First-principles data

Compound; Space group; Functional; Result
Sr3MgRh2O9; P-3m1; DFT-r2SCAN; "average Bader charge of Sr 1.64 e; average Bader charge of Mg 1.77 e; average Bader charge of Rh 1.84 e; average Bader charge of O -1.15 e"
H6 Na2 Ni1; Fm-3m; r²SCAN shifted to the HSE06 gap; "optical absorption edge at 10 μm⁻¹ (direct transitions only) 5.38 eV; α at 589 nm (direct transitions only) 0.00 per μm; η_max of an ideal 0.5 μm thick solar cell (direct transitions only) 0.0 %"
Al1 Ni2 Si1; P4/mmm; DFT-r2SCAN; bulk resistivity times mean free path along the axis where the product is largest 15.5 ×10⁻¹⁶ Ω m²
Cu1 Ge1 Sn1 Te3; P21/m; r²SCAN+rVV10; "average Bader charge of Cu 0.17 e; average Bader charge of Sn 0.67 e; average Bader charge of Ge 0.44 e; average Bader charge of Te -0.43 e"